We ran PBEsol on HSE06 geometries on the (La_Hf + C_O) complex in monoclinic HfO₂ in P2₁/c (charge -2, spin 1/2, on the O site with 4 Hf at a mean 2.20 Å, about C1 symmetry, nucleus: O with 3 Hf at 2.03 to 2.10 Å, 2.84 Å from the atom with the most spin) and found that its ¹⁷O isotropic hyperfine coupling constant is -4.97 MHz, its anisotropic ¹⁷O hyperfine coupling constant b (A∥ = a + 2b) is -2.20 MHz, its ¹⁷O quadrupole coupling constant is -0.53 MHz and its N↑ − N↓ in the atom's Voronoi cell is 0.016 electrons.

We ran PBEsol on HSE06 geometries on the (Hᵢ + Hf_Al) complex in theta-Al₂O₃ (charge +1, spin 1/2, on the Al site with 6 O at a mean 1.93 Å, about Cs symmetry, nucleus: O with 1 H at 1.09 Å and 3 Al at 1.83 to 2.01 Å, 1.09 Å from the atom with the most spin) (remark: this charge is never the stable one) and found that its ¹⁷O isotropic hyperfine coupling constant is -159 MHz, its anisotropic ¹⁷O hyperfine coupling constant b (A∥ = a + 2b) is -18.6 MHz, its ¹⁷O quadrupole coupling constant is -3.55 MHz and its N↑ − N↓ in the atom's Voronoi cell is 0.115 electrons.